## gas-phase addition of HI to OsO4 to form OsO3(OH)I
ωB97X-D3(BJ) results
Hirshfeld charge at the Os center of the product: 0.86 e